Calculations on substitutional Sc on the Ta site ($\mathrm{Sc_{Ta}}$) (next to 12 Co and 4 Ta) in Co$_{8}$Ta$_{3}$Ti (P-4m2, tetragonal) (1 in 6) with r²SCAN yield an electronic DOS in a window of about ±0.4 eV centered on the Fermi energy of 1.047 states/eV per atom, a spin polarisation near the Fermi level of -4.47 %, a total spin magnetic moment of the cell of 20.41 Bohr magnetons and a maximum local spin moment of 1.484 Bohr magnetons.

Calculations on In substituting for Si in Hf5Si3 (P63/mcm) (1 in 12) with HISS yield an electronic DOS in a window of about ±0.4 eV centered on the Fermi energy of 0.345 states/eV per atom.

Calculations on substitutional Ag on the Rh site ($\mathrm{Ag_{Rh}}$) in BaRh$_{2}$Zn (R-3m, rhombohedral) (12.5% Ag) with r²SCAN yield an electronic DOS in a window of about ±0.4 eV centered on the Fermi energy of 0.537 states/eV per atom.

With r2SCAN+SOC, we obtain for substitutional Pd on the Cu site ($\mathrm{Pd_{Cu}}$) (site 3 of 4) in Cu$_{8}$MgY$_{3}$ (Cm, monoclinic) (1 in 24) an electronic DOS in a window of about ±0.4 eV centered on the Fermi energy of 0.556 states/eV per atom.

Calculations on neutral La on the Ca site ($\mathrm{La_{Ca}}$) (next to 12 Ca) in Ca$_{3}$La$_{2}$ (R-3m, rhombohedral) (35-atom cell) with HSE yield an electronic DOS in a window of about ±0.4 eV centered on the Fermi energy of 1.049 states/eV per atom.

Calculations on substitutional Ti on the Zr site ($\mathrm{Ti_{Zr}}$) (site 3 of 3) in RuZr$_{5}$ (P4/mmm, tetragonal) (1 in 20) with BEEF-vdW yield an electronic DOS in a window of about ±0.4 eV centered on the Fermi energy of 1.192 states/eV per atom.

Calculations on Cd substituting for Hf (4-fold site) in Hf3Si2 (P4/mbm) (8.33% Cd) with GGA-PBEsol yield an electronic DOS in a window of about ±0.4 eV centered on the Fermi energy of 0.532 states/eV per atom.

With r²SCAN, we obtain for substitutional Mg on the Ti site ($\mathrm{Mg_{Ti}}$) in PdSbTi$_{6}$ (Pm-3, cubic) (16.7% Mg) an electronic DOS in a window of about ±0.4 eV centered on the Fermi energy of 0.984 states/eV per atom.

Calculations on In$_{3}$O$_{2}$Ti$_{9}$ (P-3m1, trigonal) with HSE yield an electronic DOS in a window of about ±0.4 eV centered on the Fermi energy of 0.572 states/eV per atom.

Calculations on a neutral Y interstitial in YCuSi (P63/mmc) (24-atom cell) with DFT-LDA yield an electronic DOS in a window of about ±0.4 eV centered on the Fermi energy of 0.493 states/eV per atom.

With MS0, we obtain for Ge$_{4}$Ni$_{3}$Pt (Pm, monoclinic) an electronic DOS in a window of about ±0.4 eV centered on the Fermi energy of 0.317 states/eV per atom.

With r²SCAN, we obtain for In substituting for Au in Y5Au2Sb (I4/mcm) (1 in 8) an electronic DOS in a window of about ±0.4 eV centered on the Fermi energy of 0.719 states/eV per atom.

Calculations on substitutional Sb on the S site ($\mathrm{Sb_{S}}$) (site 2 of 4) in MoS$_{8}$Ta$_{2}$W (P-6m2, hexagonal) (12.5% Sb) with HSEsol yield an electronic DOS in a window of about ±0.4 eV centered on the Fermi energy of 0.342 states/eV per atom.

Calculations on substitutional Mg on the Zn site ($\mathrm{Mg_{Zn}}$) (site 2 of 3) in Al$_{3}$La$_{2}$SiZn$_{4}$ (C222, orthorhombic) (1 in 12) with GGA-PBEsol yield an electronic DOS in a window of about ±0.4 eV centered on the Fermi energy of 0.296 states/eV per atom.

Calculations on La$_{2}$Pt$_{2}$Sc (P4/mbm, tetragonal) with HSE yield an electronic DOS in a window of about ±0.4 eV centered on the Fermi energy of 0.826 states/eV per atom.

Calculations on substitutional P on the N site ($\mathrm{P_{N}}$) (site 3 of 4) in CN$_{4}$NbW$_{4}$ (P3m1, trigonal) (25% P) with DFT-LDA yield an electronic DOS in a window of about ±0.4 eV centered on the Fermi energy of 0.468 states/eV per atom.